When the ZnCdMgSe3 (010) surface in Imm2, orthorhombic (8.3 Å thick layer) is calculated with PBEsol+D3 (remark: doubtful: it includes the strain energy of another functional's geometry), the E_surf is 0.61 J m⁻².

When the Al3ZnY4 (110) surface in P4/mmm, tetragonal (7.5 Å thick layer) is calculated with DFT-PBEsol, the E_surf is 1.27 J m⁻².

We ran HISS on the PtMo4Ta5 (101) surface in P4/mmm, tetragonal (9.5 Å thick layer) (remark: doubtful: it includes the strain energy of another functional's geometry) and found that its E_surf is 3.42 J m⁻².

When the (001) surface of MgYGe in I4/mmm (22.7 Å film) is calculated with hybrid DFT (HSE06) (remark: doubtful: it includes the strain energy of another functional's geometry), the E_surf is 0.91 J m⁻².